Relaxed structures from a DFT study of a Ge vacancy near the interface of pseudomorphic Si0.5Ge0.5 on Si(001)

They can include metastable forms and reference structures, such as a clean host or a free molecule. Learned potentials proposed many of the starting structures, and made any amorphous part.

A periodic cell (Ge59Si180, charge -2), relaxed in r2SCAN:
239
Lattice="12.174 0 0 0 12.174 0 0 0 33.1968" pbc="T T T"
Ge 7.901 0.599 0.706
Si 11.581 1.823 0.693
Si 3.034 3.026 0.744
Si 6.663 4.27 0.685
Ge 10.335 5.474 0.68
Ge 1.823 6.674 0.728
Si 5.455 7.967 0.698
Ge 9.109 9.166 0.712
Ge 0.62 10.314 0.712
Si 4.26 11.575 0.738
Ge 0.018 0.023 2.126
Si 3.645 1.212 2.126
Ge 7.242 2.459 2.122
Ge 10.99 3.636 2.119
Si 2.405 4.823 2.127
Ge 6.063 6.115 2.067
Ge 9.777 7.322 2.141
Si 1.22 8.501 2.139
Si 4.886 9.765 2.11
Si 8.473 10.963 2.14
Si 1.855 0.619 3.531
Si 5.437 1.796 3.533
Ge 9.117 3.051 3.537
Si 0.619 4.271 3.544
Ge 4.219 5.483 3.518
Ge 7.888 6.743 3.538
Si 11.626 7.883 3.533
Ge 3.05 9.154 3.524
Si 6.675 10.364 3.527
Ge 10.313 11.554 3.522
Si 6.071 0 4.914
Si 0.024 6.083 4.919
Si 3.64 7.314 4.923
Si 7.274 8.568 4.923
Ge 10.98 9.696 4.927
Si 2.459 11.009 4.922
Ge 9.718 1.214 4.996
Ge 1.217 2.436 4.958
Ge 4.856 3.626 4.958
Ge 8.491 4.891 4.972
Si 7.848 0.618 6.335
Ge 5.462 7.908 6.32
Ge 0.635 10.417 6.347
Si 4.258 11.602 6.297
Si 11.563 1.822 6.382
Si 3.031 3.061 6.381
Si 6.685 4.236 6.359
Ge 10.383 5.493 6.365
Ge 1.844 6.69 6.352
Ge 9.109 9.095 6.353
Si 7.27 2.428 7.705
Si 10.977 3.634 7.733
Ge 4.838 9.785 7.73
Si 12.167 0.038 7.782
Ge 3.652 1.223 7.763
Si 2.459 4.862 7.764
Ge 6.067 6.047 7.781
Si 9.714 7.286 7.794
Ge 1.221 8.562 7.797
Ge 8.534 10.998 7.751
Si 5.508 1.878 9.133
Ge 9.122 3.017 9.093
Si 1.796 0.613 9.158
Ge 0.616 4.244 9.156
Si 4.234 5.426 9.19
Si 7.905 6.695 9.156
Ge 11.532 7.913 9.213
Ge 6.678 10.39 9.179
Si 10.377 11.555 9.157
Ge 3.045 9.226 9.27
Ge 8.477 4.855 10.546
Ge 6.058 0.086 10.598
Ge 9.737 1.186 10.571
Si 1.264 2.419 10.553
Si 4.77 3.58 10.568
Si 0.033 6.064 10.578
Ge 3.655 7.27 10.602
Ge 7.3 8.517 10.586
Si 10.944 9.775 10.581
Si 2.49 11.129 10.651
Si 7.913 0.64 11.997
Ge 11.625 1.771 11.97
Si 3.085 2.677 11.988
Ge 6.607 4.199 11.973
Ge 10.357 5.468 11.951
Si 1.846 6.531 11.987
Si 5.449 7.995 11.996
Si 9.132 9.201 11.963
Ge 0.635 10.39 11.961
Ge 4.153 0.026 12.155
Si 2.468 4.638 13.319
Ge 1.252 8.445 13.323
Ge 4.819 9.96 13.288
Si 7.194 2.368 13.427
Ge 10.935 3.615 13.405
Ge 6.014 6.114 13.392
Ge 9.687 7.338 13.355
Si 8.567 11.006 13.353
Si 0.111 0.015 13.451
Ge 2.15 0.804 14.565
Si 5.262 1.621 14.631
Si 9.039 3.03 14.746
Ge 6.716 10.404 14.75
Si 10.399 11.578 14.726
Si 0.638 4.216 14.75
Si 4.196 5.378 14.763
Si 7.886 6.658 14.765
Ge 11.552 7.943 14.776
Ge 3.08 9.118 14.773
Ge 9.711 1.209 16.144
Si 4.847 3.512 16.053
Si 8.487 4.841 16.133
Ge 0.008 6.045 16.147
Si 3.646 7.227 16.138
Ge 2.42 11.047 16.111
Si 6.077 0.048 16.165
Ge 1.197 2.39 16.172
Ge 7.299 8.499 16.152
Si 10.948 9.792 16.157
Si 7.882 0.586 17.548
Si 3.06 3.037 17.52
Si 6.642 4.209 17.462
Si 10.309 5.439 17.516
Si 1.841 6.689 17.542
Si 5.441 7.87 17.525
Si 9.147 9.137 17.53
Si 0.598 10.372 17.52
Si 4.277 11.553 17.529
Si 11.533 1.827 17.562
Si 3.652 1.207 18.886
Si 7.288 2.431 18.882
Si 10.924 3.643 18.91
Si 2.446 4.853 18.891
Si 6.072 6.04 18.864
Si 9.738 7.289 18.872
Si 1.206 8.529 18.875
Si 4.856 9.717 18.88
Si 8.512 10.943 18.903
Si 12.151 12.171 18.905
Si 1.819 0.605 20.249
Si 0.602 4.251 20.244
Si 7.9 6.676 20.228
Si 11.562 7.898 20.243
Si 3.029 9.127 20.248
Si 5.468 1.819 20.255
Si 9.101 3.04 20.265
Si 4.258 5.467 20.259
Si 6.681 10.322 20.251
Si 10.333 11.554 20.268
Si 9.72 1.21 21.621
Si 1.205 2.427 21.613
Si 4.862 3.642 21.623
Si 8.504 4.868 21.62
Si 12.17 6.076 21.611
Si 3.644 7.3 21.612
Si 7.295 8.499 21.608
Si 10.947 9.722 21.616
Si 2.423 10.952 21.614
Si 6.077 12.161 21.61
Si 7.897 0.596 22.981
Si 11.552 1.821 22.977
Si 3.03 3.038 22.979
Si 6.683 4.258 22.987
Si 10.34 5.471 22.975
Si 1.819 6.689 22.977
Si 5.469 7.905 22.977
Si 9.119 9.114 22.976
Si 0.598 10.338 22.977
Si 4.25 11.56 22.976
Si 3.641 1.212 24.34
Si 7.294 2.427 24.343
Si 10.946 3.647 24.343
Si 2.424 4.864 24.343
Si 6.073 6.082 24.349
Si 9.732 7.294 24.344
Si 1.209 8.515 24.342
Si 4.862 9.733 24.338
Si 8.511 10.943 24.34
Si 12.161 12.167 24.34
Si 1.814 0.607 25.702
Si 5.467 1.821 25.704
Si 9.121 3.036 25.707
Si 0.597 4.26 25.706
Si 4.248 5.473 25.709
Si 7.905 6.688 25.708
Si 11.556 7.91 25.708
Si 3.035 9.126 25.702
Si 6.685 10.34 25.705
Si 10.335 11.559 25.705
Si 9.73 1.212 27.072
Si 1.208 2.435 27.067
Si 4.861 3.646 27.07
Si 8.512 4.861 27.072
Si 12.164 6.086 27.073
Si 3.639 7.301 27.068
Si 7.295 8.515 27.07
Si 10.946 9.737 27.072
Si 2.426 10.955 27.063
Si 6.077 12.169 27.066
Si 7.899 0.605 28.432
Si 11.559 1.825 28.433
Si 3.035 3.043 28.433
Si 6.686 4.252 28.437
Si 10.337 5.474 28.436
Si 1.816 6.698 28.436
Si 5.466 7.904 28.428
Si 9.117 9.13 28.436
Si 0.603 10.351 28.428
Si 4.25 11.564 28.428
Si 0.004 0.003 29.797
Si 3.642 1.216 29.795
Si 7.29 2.425 29.804
Si 10.951 3.648 29.8
Si 2.43 4.872 29.797
Si 6.071 6.08 29.796
Si 9.722 7.301 29.797
Si 1.209 8.531 29.795
Si 4.86 9.733 29.784
Si 8.511 10.96 29.8
Si 11.552 7.919 31.148
Si 1.828 0.606 31.173
Si 5.457 1.827 31.169
Si 9.121 3.036 31.16
Si 0.61 4.254 31.159
Si 4.25 5.479 31.172
Si 7.89 6.695 31.16
Si 3.041 9.134 31.157
Si 6.676 10.349 31.153
Si 10.348 11.575 31.151
Si 9.759 1.223 32.527
Si 1.227 2.436 32.54
Si 4.837 3.648 32.544
Si 8.477 4.855 32.511
Si 12.171 6.092 32.493
Si 3.659 7.32 32.526
Si 7.271 8.524 32.517
Si 10.949 9.748 32.503
Si 2.466 10.958 32.534
Si 6.05 12.165 32.521

A periodic cell (Ge59Si180, charge -4), relaxed in r2SCAN:
239
Lattice="12.174 0 0 0 12.174 0 0 0 33.1968" pbc="T T T"
Ge 7.904 0.611 0.708
Si 11.584 1.837 0.694
Si 6.666 4.282 0.69
Ge 10.337 5.487 0.688
Ge 1.825 6.688 0.739
Si 5.458 7.982 0.708
Ge 9.11 9.179 0.72
Ge 0.622 10.328 0.719
Si 4.262 11.589 0.743
Si 3.039 3.04 0.75
Ge 0.018 0.041 2.134
Si 3.644 1.226 2.134
Ge 7.241 2.469 2.129
Ge 10.99 3.648 2.126
Si 2.406 4.835 2.138
Ge 6.064 6.128 2.078
Si 4.881 9.782 2.12
Si 8.472 10.978 2.149
Ge 9.774 7.336 2.155
Si 1.217 8.518 2.152
Si 1.854 0.643 3.541
Si 5.434 1.818 3.541
Ge 9.115 3.069 3.547
Ge 4.216 5.508 3.532
Si 11.623 7.908 3.548
Ge 3.042 9.182 3.541
Si 6.67 10.391 3.534
Ge 10.308 11.583 3.532
Si 0.618 4.29 3.552
Ge 7.884 6.76 3.556
Si 6.067 0.026 4.926
Si 0.016 6.101 4.924
Si 3.634 7.342 4.938
Si 7.269 8.598 4.927
Ge 10.977 9.73 4.938
Si 2.449 11.037 4.94
Ge 9.712 1.238 5.019
Ge 1.212 2.456 4.972
Ge 4.85 3.647 4.971
Ge 8.482 4.901 4.991
Ge 5.459 7.95 6.332
Si 4.253 11.637 6.309
Si 7.833 0.653 6.357
Si 11.562 1.849 6.405
Si 3.024 3.094 6.397
Si 6.672 4.254 6.386
Ge 10.379 5.514 6.376
Ge 1.832 6.714 6.361
Ge 9.1 9.137 6.359
Ge 0.622 10.46 6.373
Ge 4.841 9.831 7.75
Si 12.149 0.077 7.832
Ge 3.646 1.255 7.779
Si 7.246 2.449 7.75
Si 10.975 3.659 7.75
Si 2.452 4.892 7.782
Ge 6.069 6.089 7.786
Si 9.703 7.321 7.782
Ge 1.199 8.587 7.8
Ge 8.525 11.035 7.769
Ge 9.117 3.051 9.107
Si 1.803 0.656 9.189
Si 5.469 1.911 9.189
Ge 0.612 4.275 9.181
Si 4.235 5.484 9.191
Si 7.911 6.737 9.153
Ge 11.502 7.951 9.212
Ge 6.677 10.44 9.216
Si 10.339 11.611 9.204
Ge 3.034 9.24 9.256
Ge 8.5 4.906 10.537
Ge 9.659 1.24 10.639
Si 1.251 2.447 10.589
Si 4.82 3.684 10.585
Si 0.021 6.118 10.58
Ge 3.655 7.318 10.615
Ge 7.3 8.545 10.591
Si 10.893 9.8 10.591
Si 2.426 11.104 10.637
Ge 6.082 0.135 10.663
Ge 11.589 1.833 11.982
Si 3.03 3.049 11.99
Ge 6.679 4.245 11.992
Ge 10.361 5.523 11.963
Si 1.811 6.664 11.98
Si 5.483 7.956 12.005
Si 9.094 9.251 12.001
Ge 0.579 10.397 11.96
Ge 4.208 11.793 12.124
Si 7.835 0.779 12.159
Si 12.143 0.002 13.401
Ge 10.953 3.675 13.423
Si 2.447 4.868 13.352
Ge 6.027 6.113 13.408
Ge 9.67 7.379 13.377
Ge 1.224 8.504 13.351
Ge 4.875 9.811 13.373
Si 8.504 11.067 13.389
Si 3.763 1.511 13.624
Si 7.082 2.534 13.625
Ge 1.843 0.605 14.721
Si 9.064 3.106 14.749
Si 0.661 4.246 14.753
Si 4.32 5.133 14.764
Si 7.874 6.716 14.793
Ge 11.544 7.947 14.803
Ge 3.104 8.984 14.806
Ge 6.653 10.602 14.828
Si 10.335 11.589 14.767
Si 5.14 2.771 15.512
Si 3.728 7.051 16.128
Si 5.959 0.362 16.213
Ge 9.688 1.255 16.157
Ge 1.232 2.425 16.205
Si 8.502 4.886 16.169
Ge 0.028 6.046 16.175
Ge 7.276 8.599 16.165
Si 10.941 9.794 16.177
Ge 2.473 10.913 16.184
Si 3.279 2.929 17.339
Si 6.607 4.055 17.309
Si 10.332 5.445 17.535
Si 1.902 6.625 17.539
Si 5.466 7.818 17.523
Si 0.602 10.326 17.547
Si 7.864 0.592 17.566
Si 11.546 1.816 17.556
Si 9.151 9.133 17.551
Si 4.316 11.548 17.569
Si 2.541 4.731 18.789
Si 6.101 5.922 18.771
Si 3.647 1.191 18.895
Si 7.328 2.445 18.886
Si 10.957 3.633 18.913
Si 9.753 7.279 18.885
Si 1.242 8.472 18.873
Si 4.877 9.67 18.876
Si 8.52 10.94 18.904
Si 0 12.157 18.906
Si 5.495 1.8 20.237
Si 0.678 4.212 20.195
Si 4.294 5.418 20.206
Si 7.899 6.617 20.188
Si 11.589 7.871 20.243
Si 3.052 9.099 20.249
Si 6.697 10.293 20.248
Si 1.834 0.586 20.263
Si 9.138 3.021 20.274
Si 10.351 11.54 20.264
Si 9.748 1.192 21.628
Si 1.225 2.41 21.615
Si 4.887 3.618 21.609
Si 8.537 4.849 21.616
Si 0.043 6.035 21.583
Si 3.673 7.251 21.579
Si 7.309 8.451 21.581
Si 10.973 9.701 21.607
Si 2.441 10.926 21.614
Si 6.094 12.14 21.599
Si 7.916 0.574 22.974
Si 11.576 1.805 22.983
Si 3.057 3.021 22.972
Si 6.708 4.236 22.976
Si 10.379 5.451 22.96
Si 1.85 6.664 22.96
Si 5.486 7.874 22.959
Si 9.137 9.082 22.953
Si 0.618 10.319 22.978
Si 4.272 11.54 22.971
Si 3.661 1.194 24.335
Si 7.313 2.407 24.337
Si 10.965 3.632 24.342
Si 2.446 4.845 24.337
Si 6.096 6.06 24.339
Si 9.761 7.273 24.331
Si 1.232 8.489 24.331
Si 4.881 9.707 24.325
Si 8.53 10.915 24.325
Si 0.01 12.15 24.34
Si 1.835 0.594 25.703
Si 5.485 1.808 25.702
Si 9.137 3.024 25.703
Si 0.618 4.249 25.704
Si 4.269 5.459 25.704
Si 7.928 6.674 25.698
Si 11.579 7.896 25.702
Si 3.055 9.111 25.695
Si 6.703 10.321 25.695
Si 10.352 11.541 25.697
Si 9.745 1.196 27.065
Si 1.225 2.424 27.067
Si 4.877 3.634 27.069
Si 8.527 4.849 27.069
Si 0.007 6.074 27.072
Si 3.657 7.288 27.064
Si 7.314 8.5 27.064
Si 10.965 9.723 27.067
Si 2.444 10.941 27.06
Si 6.093 12.152 27.06
Si 7.913 0.598 28.428
Si 11.571 1.819 28.429
Si 3.048 3.039 28.434
Si 6.699 4.248 28.436
Si 10.351 5.468 28.433
Si 1.831 6.694 28.435
Si 5.482 7.898 28.427
Si 9.133 9.124 28.433
Si 0.618 10.347 28.427
Si 4.265 11.557 28.427
Si 0.014 0 29.797
Si 3.653 1.211 29.796
Si 7.301 2.42 29.802
Si 10.96 3.644 29.799
Si 2.441 4.869 29.8
Si 6.082 6.075 29.799
Si 9.733 7.295 29.797
Si 1.222 8.527 29.797
Si 4.871 9.728 29.786
Si 8.522 10.954 29.799
Si 1.836 0.611 31.176
Si 5.466 1.83 31.171
Si 9.129 3.04 31.162
Si 0.617 4.258 31.162
Si 4.259 5.483 31.179
Si 7.899 6.7 31.165
Si 11.561 7.922 31.151
Si 3.05 9.138 31.164
Si 6.685 10.353 31.156
Si 10.356 11.578 31.153
Si 9.766 1.227 32.528
Si 1.234 2.443 32.543
Si 4.844 3.65 32.548
Si 8.482 4.859 32.515
Si 0.002 6.096 32.497
Si 3.665 7.324 32.534
Si 7.274 8.529 32.523
Si 10.953 9.752 32.505
Si 2.471 10.965 32.538
Si 6.054 12.168 32.523

A periodic cell (Ge59Si180, charge -4), relaxed in r2SCAN:
239
Lattice="12.174 0 0 0 12.174 0 0 0 33.1968" pbc="T T T"
Ge 7.894 0.6 0.701
Si 11.573 1.822 0.686
Si 3.027 3.028 0.745
Si 6.654 4.272 0.681
Ge 10.327 5.473 0.678
Ge 1.812 6.677 0.734
Si 5.448 7.971 0.701
Ge 9.101 9.166 0.71
Ge 0.612 10.314 0.712
Si 4.252 11.577 0.74
Ge 0.006 0.024 2.126
Si 3.63 1.212 2.127
Ge 7.225 2.457 2.117
Ge 10.976 3.631 2.115
Si 2.393 4.821 2.13
Ge 6.053 6.115 2.068
Ge 9.762 7.32 2.143
Si 1.202 8.504 2.147
Si 4.873 9.766 2.112
Si 8.462 10.964 2.136
Si 1.841 0.622 3.532
Si 5.422 1.797 3.531
Ge 9.099 3.05 3.53
Si 0.603 4.268 3.539
Ge 4.208 5.486 3.521
Ge 7.875 6.741 3.544
Si 11.604 7.887 3.541
Ge 3.034 9.158 3.528
Si 6.664 10.37 3.524
Ge 10.297 11.557 3.52
Si 6.053 0.001 4.914
Si -0.001 6.074 4.908
Si 3.624 7.316 4.925
Si 7.263 8.575 4.918
Ge 10.95 9.703 4.935
Si 2.438 11.01 4.925
Ge 9.693 1.215 4.992
Ge 1.198 2.437 4.96
Ge 4.84 3.624 4.959
Ge 8.475 4.882 4.976
Si 7.827 0.618 6.338
Ge 1.82 6.676 6.336
Ge 5.452 7.923 6.313
Ge 0.61 10.42 6.348
Si 4.239 11.606 6.297
Si 11.535 1.827 6.376
Si 3.015 3.062 6.383
Si 6.669 4.228 6.366
Ge 10.367 5.487 6.368
Ge 9.076 9.109 6.374
Si 7.254 2.418 7.72
Si 10.97 3.632 7.744
Ge 4.823 9.793 7.734
Si 12.127 0.045 7.776
Ge 3.631 1.222 7.766
Si 2.444 4.861 7.764
Ge 6.064 6.061 7.763
Si 9.691 7.282 7.789
Ge 1.185 8.541 7.773
Ge 8.477 11.011 7.785
Si 1.76 0.608 9.141
Si 5.484 1.877 9.147
Ge 9.112 3.018 9.1
Ge 0.622 4.218 9.174
Si 4.231 5.463 9.163
Si 7.889 6.705 9.155
Ge 11.509 7.894 9.205
Ge 3.01 9.188 9.226
Ge 6.608 10.439 9.242
Si 10.341 11.558 9.164
Si 4.807 3.648 10.523
Ge 8.485 4.869 10.545
Ge 9.707 1.187 10.594
Si 1.305 2.395 10.584
Si 0.039 6.056 10.575
Ge 3.644 7.277 10.599
Ge 7.262 8.524 10.585
Si 10.885 9.747 10.562
Si 2.388 11.056 10.572
Ge 5.929 0.128 10.71
Ge 0.568 10.332 11.925
Si 7.861 0.662 12.035
Ge 11.634 1.756 11.976
Si 3.202 2.725 11.957
Ge 6.625 4.229 11.974
Ge 10.369 5.471 11.951
Si 1.856 6.52 11.986
Si 5.425 8.01 12.002
Si 9.091 9.197 11.963
Ge 3.852 12.144 12.179
Si 2.516 4.636 13.31
Ge 1.251 8.427 13.321
Ge 4.783 9.973 13.292
Ge 10.962 3.614 13.403
Ge 6.017 6.137 13.395
Ge 9.687 7.34 13.352
Si 8.539 11.008 13.355
Si 0.09 12.128 13.422
Si 7.199 2.416 13.461
Ge 2.196 0.559 14.506
Si 5.248 1.806 14.682
Si 9.067 3.049 14.748
Si 0.686 4.194 14.723
Si 10.387 11.559 14.72
Si 4.22 5.387 14.78
Si 7.891 6.676 14.771
Ge 11.561 7.923 14.779
Ge 3.087 9.073 14.783
Ge 6.684 10.44 14.753
Si 6.05 0.117 16.127
Ge 9.734 1.21 16.132
Ge 1.324 2.331 16.067
Si 4.931 3.603 16.139
Si 8.521 4.863 16.139
Ge 0.046 6.019 16.141
Si 3.663 7.215 16.151
Ge 7.298 8.527 16.151
Si 10.948 9.775 16.157
Ge 2.426 10.955 16.167
Si 7.88 0.595 17.523
Si 11.617 1.806 17.494
Si 3.103 3.037 17.513
Si 6.706 4.268 17.52
Si 10.346 5.441 17.515
Si 1.859 6.68 17.548
Si 5.458 7.878 17.532
Si 9.152 9.137 17.534
Si 0.588 10.339 17.544
Si 4.298 11.561 17.526
Si 3.673 1.208 18.887
Si 7.32 2.434 18.883
Si 10.976 3.62 18.872
Si 2.462 4.841 18.887
Si 6.106 6.076 18.9
Si 9.76 7.289 18.873
Si 1.216 8.51 18.891
Si 4.878 9.727 18.881
Si 8.52 10.954 18.893
Si -0.001 12.17 18.895
Si 1.838 0.604 20.247
Si 9.147 3.03 20.247
Si 0.621 4.247 20.242
Si 3.049 9.128 20.246
Si 5.494 1.821 20.252
Si 4.277 5.464 20.258
Si 7.934 6.693 20.251
Si 11.574 7.892 20.256
Si 6.703 10.324 20.254
Si 10.348 11.561 20.256
Si 9.742 1.208 21.622
Si 1.222 2.424 21.613
Si 4.882 3.641 21.623
Si 8.536 4.86 21.61
Si 0.008 6.067 21.615
Si 3.658 7.297 21.61
Si 7.321 8.511 21.623
Si 10.962 9.728 21.612
Si 2.439 10.951 21.614
Si 6.095 12.162 21.61
Si 7.915 0.598 22.98
Si 11.57 1.82 22.98
Si 3.048 3.037 22.976
Si 6.708 4.256 22.979
Si 10.356 5.467 22.98
Si 1.833 6.688 22.975
Si 5.485 7.905 22.976
Si 9.141 9.124 22.985
Si 0.613 10.34 22.976
Si 4.267 11.56 22.975
Si 3.654 1.21 24.339
Si 7.308 2.426 24.341
Si 10.959 3.643 24.347
Si 2.438 4.862 24.34
Si 6.09 6.079 24.342
Si 9.745 7.294 24.344
Si 1.219 8.514 24.339
Si 4.873 9.731 24.336
Si 8.525 10.949 24.347
Si 0.001 12.166 24.342
Si 1.827 0.607 25.704
Si 5.479 1.821 25.703
Si 9.132 3.035 25.71
Si 0.611 4.26 25.707
Si 4.262 5.471 25.704
Si 7.916 6.689 25.707
Si 11.568 7.91 25.709
Si 3.045 9.126 25.7
Si 6.696 10.34 25.706
Si 10.349 11.562 25.71
Si 9.738 1.211 27.075
Si 1.216 2.433 27.068
Si 4.868 3.645 27.069
Si 8.518 4.861 27.072
Si 12.172 6.084 27.072
Si 3.647 7.298 27.064
Si 7.301 8.514 27.07
Si 10.953 9.735 27.072
Si 2.433 10.953 27.063
Si 6.083 12.167 27.066
Si 7.904 0.605 28.431
Si 11.565 1.827 28.433
Si 3.041 3.044 28.433
Si 6.69 4.253 28.436
Si 10.343 5.475 28.433
Si 1.823 6.699 28.434
Si 5.471 7.904 28.427
Si 9.123 9.13 28.435
Si 0.608 10.352 28.428
Si 4.255 11.564 28.429
Si 0.004 0.003 29.798
Si 3.642 1.215 29.795
Si 7.29 2.424 29.802
Si 10.951 3.649 29.8
Si 2.43 4.872 29.797
Si 6.07 6.078 29.797
Si 9.722 7.299 29.797
Si 1.211 8.53 29.795
Si 4.859 9.731 29.784
Si 8.51 10.957 29.799
Si 11.552 7.919 31.148
Si 1.827 0.608 31.175
Si 5.456 1.828 31.169
Si 9.12 3.038 31.158
Si 0.608 4.256 31.16
Si 4.247 5.481 31.175
Si 7.889 6.696 31.161
Si 3.039 9.135 31.161
Si 6.674 10.349 31.153
Si 10.346 11.574 31.151
Si 9.754 1.221 32.522
Si 1.222 2.437 32.538
Si 4.83 3.646 32.543
Si 8.47 4.854 32.509
Si 12.165 6.091 32.492
Si 3.651 7.319 32.531
Si 7.263 8.523 32.517
Si 10.943 9.746 32.5
Si 2.461 10.958 32.535
Si 6.042 12.163 32.519
